θ-alumina, pair made of N at the O position and Hf at the Al position, charge -1, spin 1/2, on the Al site with 6 O at a mean 1.93 Å and the O site with 4 Al at a mean 1.93 Å, about Cs symmetry, nucleus: Al with 4 O at 1.75 to 1.80 Å, 2.98 Å from the atom with the most spin, mean of 2 alike | r²SCAN on HSE06 geometries | ²⁷Al CQ -5.27 MHz | net unpaired spin inside the atomic Voronoi polyhedron 0.115 electrons
aluminum nitride, pair made of a missing N atom and Sc at the Al position, charge -2, spin 1/2, about C1 symmetry, nucleus: Al with 3 N at 1.95 to 1.97 Å, 2.81 Å from the atom with the most spin | PBEsol on HSE06 geometries | ²⁷Al CQ -7.27 MHz | net unpaired spin inside the atomic Voronoi polyhedron 0.122 electrons